Calculated properties

crystal & case & theory & remark & result \\
\hline
Sn-substituted 3C-SiC (F-43m) at a doping level of 1.8×10²¹ atoms/cm³ (3.7% of Si lattice positions) & periodic array of neutral dopants, at the undoped r2SCAN lattice, no spin-orbit coupling & r²SCAN & not checked against measurements & dopant-induced VB edge shift (host-core reference) 0.059 eV; Bloch spectral weight of the VB edge 88 %; Sn contribution to the valence band maximum 5.5 %; change in CBM energy due to doping, with the host atom cores as reference 0.015 eV; unfolded weight at the conduction band edge E_c 98 %; Sn character at the bottom of the conduction band 4.7 % \\
SnO2 (P42/mnm) with P on 6.25% of the Sn sites (1.7×10²¹ cm⁻³) & periodic array of neutral dopants, at the undoped r2SCAN lattice, no spin-orbit coupling & HSE06 on r²SCAN geometries & not checked against measurements & dopant-induced VB edge shift (host-core reference) 0.142 eV; Bloch spectral weight of the VB edge 87 %; P contribution to the valence band maximum 0.0 %; change in CBM energy due to doping, with the host atom cores as reference -0.478 eV; unfolded weight at the conduction band edge E_c 95 %; P character at the bottom of the conduction band 3.8 % \\
2H-WSe2 (P63/mmc) with V on 2% of the W sites (3.2×10²⁰ cm⁻³) & bulk layered crystal, periodic array of neutral dopants, at the undoped r2SCAN+rVV10 lattice, no spin-orbit coupling & r²SCAN on r²SCAN+rVV10 geometries & not checked against measurements & dopant-induced VB edge shift (host-core reference) 0.050 eV; Bloch spectral weight of the VB edge 96 %; V contribution to the valence band maximum 5.8 %; change in CBM energy due to doping, with the host atom cores as reference 0.019 eV; unfolded weight at the conduction band edge E_c 99 %; V character at the bottom of the conduction band 1.7 % \\
Be-doped GaN (P63mc, 2.08% of Ga sites substituted, 9.2×10²⁰ cm⁻³) & periodic array of neutral dopants, at the undoped r2SCAN lattice, no spin-orbit coupling & LAK on r²SCAN geometries & not checked against measurements & dopant-induced VB edge shift (host-core reference) 0.061 eV; Bloch spectral weight of the VB edge 97 %; Be contribution to the valence band maximum 0.4 %; change in CBM energy due to doping, with the host atom cores as reference 0.064 eV; unfolded weight at the conduction band edge E_c 100 %; Be character at the bottom of the conduction band 0.3 % \\
SnO2 (P42/mnm) with Nb on 4.17% of the Sn sites (1.1×10²¹ cm⁻³) & periodic array of neutral dopants, at the undoped r2SCAN lattice, no spin-orbit coupling & HSE06 on r²SCAN geometries & not checked against measurements & dopant-induced VB edge shift (host-core reference) 0.016 eV; Bloch spectral weight of the VB edge 99 %; Nb contribution to the valence band maximum 0.0 %; minority-spin VBM minus majority-spin VBM -0.006 eV \\
InP (F-43m) with O on 3.7% of the P sites (7.3×10²⁰ cm⁻³) & periodic array of neutral dopants, at the undoped r2SCAN+rVV10 lattice, no spin-orbit coupling & HSE06 on r²SCAN geometries & not checked against measurements; its carriers are neither clearly free nor bound & dopant-induced VB edge shift (host-core reference) -0.061 eV; Bloch spectral weight of the VB edge 93 %; O contribution to the valence band maximum 0.7 % \\
monoclinic β polymorph of Ga2O3 (C2/m) with Ga-site Tl doping (site fraction 8.33%, dopant density 3.2×10²¹/cm³) & periodic array of neutral dopants, site beside 6 O, at the undoped r2SCAN lattice, site symmetry m, no spin-orbit coupling & r²SCAN & not checked against measurements & dopant-induced VB edge shift (host-core reference) -0.007 eV; Bloch spectral weight of the VB edge 77 %; Tl contribution to the valence band maximum 2.1 %; change in CBM energy due to doping, with the host atom cores as reference -0.290 eV; unfolded weight at the conduction band edge E_c 94 %; Tl character at the bottom of the conduction band 16 % \\
P-substituted SiGe (F-43m, Ge-site dopant fraction 6.25%, dopant concentration 1.5×10²¹ cm⁻³) & ordered alloy, periodic array of neutral dopants, at the undoped r2SCAN lattice, no spin-orbit coupling & r²SCAN & not checked against measurements & dopant-induced VB edge shift (host-core reference) -0.116 eV; Bloch spectral weight of the VB edge 97 %; P contribution to the valence band maximum 2.3 %; change in CBM energy due to doping, with the host atom cores as reference -0.110 eV; unfolded weight at the conduction band edge E_c 97 %; P character at the bottom of the conduction band 5.7 % \\
InGaZnO4 (R3m) with Al on 11.1% of the In sites (1.4×10²¹ cm⁻³) & crystal with Ga and Zn in separate layers, periodic array of neutral dopants, at the undoped r2SCAN lattice, no spin-orbit coupling & r²SCAN & not checked against measurements & dopant-induced VB edge shift (host-core reference) 0.013 eV; Bloch spectral weight of the VB edge 98 %; Al contribution to the valence band maximum 0.0 %; change in CBM energy due to doping, with the host atom cores as reference 0.022 eV; unfolded weight at the conduction band edge E_c 100 %; Al character at the bottom of the conduction band 1.1 % \\
Si-substituted InAs (F-43m, As-site dopant fraction 6.25%, dopant concentration 1.1×10²¹ cm⁻³) & periodic array of neutral dopants, at the undoped r2SCAN+rVV10 lattice, no spin-orbit coupling & TASK on r²SCAN geometries & not checked against measurements & dopant-induced VB edge shift (host-core reference) 0.173 eV; Bloch spectral weight of the VB edge 95 %; Si contribution to the valence band maximum 6.4 %; change in CBM energy due to doping, with the host atom cores as reference 0.208 eV; unfolded weight at the conduction band edge E_c 97 %; Si character at the bottom of the conduction band 2.6 % \\
InP (F-43m) with C on 6.25% of the P sites (1.2×10²¹ cm⁻³) & periodic array of neutral dopants, at the undoped r2SCAN+rVV10 lattice, no spin-orbit coupling & r²SCAN & not checked against measurements & dopant-induced VB edge shift (host-core reference) 0.079 eV; Bloch spectral weight of the VB edge 98 %; C contribution to the valence band maximum 5.2 %; change in CBM energy due to doping, with the host atom cores as reference -0.118 eV; unfolded weight at the conduction band edge E_c 96 %; C character at the bottom of the conduction band 4.1 % \\
Sb-doped In2O3 (Ia-3, 6.25% of In sites substituted, 1.9×10²¹ cm⁻³) & periodic array of neutral dopants, site beside 6 O, at the undoped r2SCAN lattice, no spin-orbit coupling & LAK on r²SCAN geometries & not checked against measurements & dopant-induced VB edge shift (host-core reference) -0.069 eV; Bloch spectral weight of the VB edge 95 %; Sb contribution to the valence band maximum 0.3 % \\
2H-WS2 (P63/mmc) with P on 1.56% of the S sites (5.7×10²⁰ cm⁻³) & bulk layered crystal, periodic array of neutral dopants, at the undoped r2SCAN+rVV10 lattice, no spin-orbit coupling & TASK on r²SCAN+rVV10 geometries & not checked against measurements & dopant-induced VB edge shift (host-core reference) 0.082 eV; Bloch spectral weight of the VB edge 96 %; P contribution to the valence band maximum 2.5 %; change in CBM energy due to doping, with the host atom cores as reference 0.018 eV; unfolded weight at the conduction band edge E_c 98 %; P character at the bottom of the conduction band 0.1 % \\
F-doped In2O3 (Ia-3, 9.5×10²⁰ cm⁻³, 2.08% of O sites substituted) & periodic array of neutral dopants, at the undoped r2SCAN lattice, no spin-orbit coupling & HSE06 on r²SCAN geometries & not checked against measurements & dopant-induced VB edge shift (host-core reference) -0.028 eV; Bloch spectral weight of the VB edge 97 %; F contribution to the valence band maximum 0.0 %; change in CBM energy due to doping, with the host atom cores as reference -0.164 eV; unfolded weight at the conduction band edge E_c 99 %; F character at the bottom of the conduction band 0.4 % \\
germanium (space group Fd-3m) substitutionally doped with nitrogen to 3.4×10²⁰ atoms/cm³ (0.781 atomic percent) & periodic array of neutral dopants, at the undoped r2SCAN lattice, no spin-orbit coupling, conduction band edge taken at L & TASK on r²SCAN geometries & not checked against measurements & dopant-induced VB edge shift (host-core reference) -0.037 eV; Bloch spectral weight of the VB edge 96 %; N contribution to the valence band maximum 0.8 %; change in CBM energy due to doping, with the host atom cores as reference -0.018 eV; unfolded weight at the conduction band edge E_c 87 %; N character at the bottom of the conduction band 0.8 % \\
carbon-doped GaAs (F-43m) with a dopant concentration of 8.1×10²⁰ atoms/cm³ (3.7% of the arsenic replaced) & periodic array of neutral dopants, at the undoped r2SCAN lattice, no spin-orbit coupling & HSE06 on r²SCAN geometries & not checked against measurements & dopant-induced VB edge shift (host-core reference) 0.064 eV; Bloch spectral weight of the VB edge 98 %; C contribution to the valence band maximum 1.8 %; change in CBM energy due to doping, with the host atom cores as reference -0.189 eV; unfolded weight at the conduction band edge E_c 81 %; C character at the bottom of the conduction band 5.4 % \\